| crystal | space group | theory | result |
|---|---|---|---|
| MgTiNi2Sb2 | I-42d | r2SCAN | 5p-projected electron count per Sb site in the occupied bands 4.1; occupied Sb 5p band center relative to the valence band maximum -3.77 eV |
| Cu4 Mn1 Pt4 | I4/mmm | r2SCAN | average imaginary part of the interband relative permittivity (800–2500 nm) 35 |
| Ag1 Au1 La2 | Pm | r2SCAN | real part of the dielectric function at 633 nm -9.5; imaginary part of the relative permittivity at 633 nm 11 |
| N1 Si6 V10 | P-31m | r2SCAN | shear modulus 142 GPa; Young modulus 349 GPa; Poisson coefficient 0.23; ρ$_{calc}$ 5.51 g/cm^3; hydrostatic bulk modulus 214 GPa; universal elastic anisotropy (A$_{U}$) 0.02 |
| YMg4Zn2 | Cmmm | r2SCAN | color coordinate L* 87; CIELAB a* -1; CIELAB b* -4; colour coordinate C* (CIELAB) 4 |
| Na2LiPt2O6 | C2/m | r2SCAN | DOS(E$_{F}$) 0.53 per eV per atom |
| Cl4 Cs2 I2 Pu1 | C2/m | HSE06 | computed energy gap 1.91 eV |
| FeIn2Te4 | I-4 | r²SCAN+rVV10 shifted to the HSE06 gap | zero-frequency electronic refractive index 2.82; ε$_{inf}$ 7.93; n at 589 nm 3.20; birefringence in the long-wavelength limit 0.068; optical birefringence at 589 nm 0.209; direct optical absorption onset E$_{onset}$ at 1 μm⁻¹ 1.97 eV |
| Mn2 Te4 Zn1 | Fd-3m | HSE06 | computed energy gap for one spin direction 0.76 eV |
| C11H8FeN4O7 | P-1 | r²SCAN+rVV10 | net magnetic moment μ 0.13 μ_B/atom |
| CaCuF4 | Pnc2 | r2SCAN | effective valence band density of states (300 K) 2.8e+20 cm⁻³; ΔE to next VB (same spin) 0.37 eV; separation of the valence-band edges of the two spin channels 0.68 eV |
| I1 Lu1 S1 | Pmmn | r²SCAN+rVV10 | C$_{11}$ 73.1 GPa; C$_{12}$ 17.8 GPa; C$_{13}$ 8.7 GPa; C$_{22}$ 108 GPa; C$_{23}$ 12.9 GPa; C$_{33}$ 17.3 GPa |